crystal & space group & functional & result \\
\hline
Na3HfF7 & Cm & DFT-r2SCAN & distance between the nearest hafnium and fluorine atoms 2.04 Å; distance between the nearest sodium and fluorine atoms 2.24 Å \\
monoclinic C$_2$H$_4$O$_2$N$_2$ & P2$_1$/c & r²SCAN+rVV10 & distance between the nearest hydrogen and nitrogen atoms 1.04 Å; distance between the nearest carbon and hydrogen atoms 1.10 Å; distance between the nearest carbon and oxygen atoms 1.24 Å \\
tetragonal AlY$_5$S$_4$ & I4/m & DFT-r2SCAN & distance between the nearest yttrium and sulfur atoms 2.79 Å; distance between the nearest yttrium and aluminum atoms 2.81 Å \\
rhombohedral InLaSe$_2$ & R$\bar{3}$m & r²SCAN+rVV10 & distance between the nearest lanthanum and selenium atoms 3.01 Å; distance between the nearest indium and selenium atoms 3.30 Å \\
orthorhombic Ag$_3$SbTe$_4$ & Pmn2$_1$ & r²SCAN+rVV10 & distance between the nearest silver and tellurium atoms 2.74 Å; distance between the nearest antimony and tellurium atoms 2.76 Å \\
tetragonal CuBaPS$_4$ & I$\bar{4}$ & r²SCAN+rVV10 & distance between the nearest phosphorus and sulfur atoms 2.07 Å; distance between the nearest copper and sulfur atoms 2.27 Å; distance between the nearest barium and sulfur atoms 3.11 Å \\
tetragonal Al$_2$Ru$_2$Sc & P4/mbm & DFT-r2SCAN & distance between the nearest ruthenium and aluminum atoms 2.54 Å; distance between the nearest scandium and aluminum atoms 2.80 Å \\
Rb2W3O9(TeO3) & P31c & DFT-r2SCAN & distance between the nearest tungsten and oxygen atoms 1.74 Å; distance between the nearest tellurium and oxygen atoms 1.89 Å; distance between the nearest rubidium and oxygen atoms 2.91 Å \\
orthorhombic ZrMg & Pmmn & DFT-r2SCAN & minimum Zr–Zr interatomic distance 3.10 Å; minimum Mg–Mg interatomic distance 3.11 Å \\
LaNbO4 & I41/a & DFT-r2SCAN & distance between the nearest niobium and oxygen atoms 1.87 Å; distance between the nearest lanthanum and oxygen atoms 2.51 Å \\
monoclinic RhNiLa$_4$ & P2$_1$/m & DFT-r2SCAN & distance between the nearest lanthanum and rhodium atoms 2.73 Å; distance between the nearest lanthanum and nickel atoms 2.80 Å \\
Sr2LuUO6 & Fm-3m & r²SCAN+U & distance between the nearest uranium and oxygen atoms 2.13 Å; distance between the nearest lutetium and oxygen atoms 2.16 Å; distance between the nearest strontium and oxygen atoms 3.03 Å \\